formula, case, theory, remark, result
As at the Cu(111)/β-Si3N4(0001) coincidence interface, "one solute per 0.50 nm² of interface, lattice-matched at 9:1 surface cells with a 0° twist, mismatch strain of -0.3% and -0.3% taken up by Si3N4", RPBE, "not checked against measurements; an idealized interface, with no sites tried inside the Si3N4", "segregation energy at the most stable site, relative to a substitutional site in bulk Cu (negative = favorable segregation) -0.48 eV"
gallium at the coincidence-lattice interface of copper (111) with the oxygen-terminated (0001) face of α-quartz SiO2, "substituting on the most open Cu site, one solute atom per 0.66 nm², matched at 4:1 surface cells, rotated by 0°, SiO2 strained by 2.8% and 2.8%", DFT (r2SCAN), "not checked against measurements; an idealized interface, with no sites tried inside the SiO2", E_seg vs. substitutional solute in bulk Cu (E_seg < 0: segregation favored) -0.53 eV
Cr segregant at the Σ11 (113)[1-10] STGB in fcc Cu, "substitutional at the most open Cu site, one solute per 0.85 nm²", DFT (r2SCAN), this method missed its lab check, E_seg vs. substitutional solute in bulk Cu (E_seg < 0: segregation favored) -0.12 eV
Fe at the coincidence interface of Cu(111) with Ru(0001), "substituting for Cu 3.2 Å from the interface plane, one solute atom per 0.72 nm², matched at 13:12 surface cells, rotated by 16.1°, Ru strained by -2.7% and -2.7%", DFT (r2SCAN), "not checked against measurements; an idealized interface, with no sites tried inside the Ru", E_seg vs. substitutional solute in bulk Cu (E_seg < 0: segregation favored) -0.08 eV
V at the Cu(111)/TaN(0001) coincidence interface with Ta-terminated WC-type TaN, "Cu replaced by a solute atom 1.1 Å from the interface, coverage one solute per 0.66 nm², 4 and 3 surface cells matched, relative rotation 30°, TaN strained -0.6% and -0.6%", DFT (r2SCAN), "not checked against measurements; an idealized interface, with no sites tried inside the TaN", E_seg vs. substitutional solute in bulk Cu (E_seg < 0: segregation favored) -0.25 eV
Sn segregated to the coincidence interface between Cu(001) and TiN(001), "one solute per 0.83 nm² of interface, lattice-matched at 13:9 surface cells with a 33.7° twist, mismatch strain of 1.5% and 1.5% taken up by TiN", RPBE, "not checked against measurements; an idealized interface, with no sites tried inside the TiN", "segregation energy at the most stable site, relative to a substitutional site in bulk Cu (negative = favorable segregation) -0.72 eV"
Sn at the coincidence interface of Cu(111) with W(110), "substituting on the most compressed Cu site, one solute atom per 1.11 nm², matched at 10:8 surface cells, rotated by 5.3°, W strained by -0.3% and -2.3%", DFT (r2SCAN), "not checked against measurements; an idealized interface, with no sites tried inside the W", E_seg vs. substitutional solute in bulk Cu (E_seg < 0: segregation favored) -0.03 eV
Ag at the coincidence interface of Cu(111) with O-terminated α-Al2O3(0001), "one solute atom per 0.72 nm², matched at 13:4 surface cells, rotated by 13.9°, Al2O3 strained by -4.2% and -4.2%", DFT (r2SCAN), "not checked against measurements; an idealized interface, with no sites tried inside the Al2O3; the host has moments that may be an artifact", "segregation energy at the most stable site, relative to a substitutional site in bulk Cu (negative = favorable segregation) -0.14 eV"